Q: What does DFT (PBEsol) give for ordered BaHf0.5Zr0.5O3 in #225 (at 3 GPa)?
A: The computed bandgap energy is 3.33 eV.

Task: estimate the Stillinger-Weber (force field) result for ordered Cd0.5Zn0.5Se in #115.
Answer: G_H 29.46 GPa, Hill Young's modulus E_H 75.84 GPa, elastic tensor component C11 110.4 GPa, elastic tensor component C12 31.61 GPa, elastic tensor component C13 40.90 GPa and elastic tensor component C33 87.85 GPa

As measured, unstrained NbAl3 (tI8 (Al3Ti type), I4/mmm) has a band gap of 0 eV (a metal, no gap).
Task: estimate the MS2 result for D022 NbAl3 (+2.25% biaxial strain in the (001) plane, other dimensions held).
Answer: computed bandgap energy 0.00 eV

Q: What does PW91 give for the hafnium zirconium copper phosphide HfZrCuP in #11?
A: The average volume per atom is 17.0 Å³/atom.

Q: What does DFT (PBEsol) give for a nanosheet of AgBiPCl (+2% biaxial strain in its plane) (remark: doubtful)?
A: The EA is 3.86 eV.

Task: estimate the PBE+U result for the strontium gadolinium arsenide Sr2GdAs6 in #14.
Answer: heat of formation -0.70 eV/atom

Q: What does DFT (PBE) give for ordered Zn0.5Hg0.5Se0.5Te0.5 in #160 (-4.5% biaxial strain in the (10-10) plane)?
A: The average volume per atom is 29.0 Å³/atom.

Q: What does DFT (r2SCAN) give for the cobalt platinum nickel phosphide Co2PtNiP2 in #189?
A: The DOS near E_F (about ±0.4 eV) is 0.479 states/eV per atom.

Task: estimate the AM05 result for ordered YIn1.5Al0.5N3 in #8 (remark: doubtful).
Answer: m_h* (harmonic average over directions) 0.710 m0

Task: estimate the DFT (LDA) result for the gold gallium selenide AuGaSe2 in #187.
Answer: average volume per atom 25.6 Å³/atom

Task: estimate the DFT (r2SCAN) result for Cr3Si-type Mo3Pt.
Answer: DOS near E_F (about ±0.2 eV) 1.035 states/eV per atom

Task: estimate the TPSS result for Mn2TeSe in P3m1 (spins ferromagnetic) (remark: doubtful).
Answer: DOS near E_F (about ±0.4 eV) 0.313 states/eV per atom and spin polarization P close to the Fermi level -34.72 %

Task: estimate the rev-vdW-DF2 result for Pb3GeTe4 in #8 (at 3 GPa).
Answer: crystal density 8.054 g cm⁻³, mean nearest-neighbour (NN) spacing 3.013 Å and mean first-shell distance ⟨R⟩ for the Te site 3.094 Å

Task: estimate the DFT (PBEsol) result for ordered Mg0.75Zn0.25S0.75Se0.25 in #25 (-3% biaxial strain in the (001) plane).
Answer: static ε_r 7.4

Task: estimate the hybrid DFT (HSE06) result for Rb2TlSbCl6 in #225.
Answer: computed direct gap E_g,dir 1.758 eV

Task: estimate the PET-MAD-S 1.6+D3(BJ) (machine-learned potential) result for Bi2SSeTe in #160.
Answer: elastic tensor component C44 21.94 GPa